Computed values

According to r²SCAN, epsilon-TaN (10-10) in P-62m (10.6 Å film) (remark: doubtful: it includes the strain energy of another functional's geometry) has a γ_surf of 3.55 J/m².
According to DFT-LDA, an ultrathin sheet of WSSe in R3m (3 layers) has a cleavage energy of 0.25 J/m².